Computed values

bare monoclinic HfO2(001), C atom (bonded to 2 H, C and Al, and to Hf of the surface) of intact adsorbed AlEt3, coverage 0.95 per nm² | r2SCAN+rVV10 (remark: the surface is metastable, as it has a lower form; at best metastable, as a reacted form is lower) | shortest bond length C-H: 1.10 Å | longest bond length C-H: 1.11 Å | bond length C-C: 1.54 Å | bond length C-Al: 2.11 Å | bond length C-Hf (to the surface): 2.48 Å | height above the adsorbate-free surface's top heavy atom: 1.5 Å
alpha-quartz SiO$_2$ (P3$_2$21, #154), Au$_\text{Si}$, in its lowest form at each charge | r2SCAN (remark: the supercell may bias an open shell's anisotropy; not checked against measurements) | slope of the formation energy with tensile biaxial strain in the (001) plane (charge +1, Fermi level at the valence band top): -38 meV/% | slope of the formation energy with tensile strain under uniaxial stress along [100] (charge +1, Fermi level at the valence band top, minimum over orientations): -28 meV/% | slope of the formation energy with tensile strain under uniaxial stress along [100] (charge +1, Fermi level at the valence band top, maximum over orientations): 7 meV/%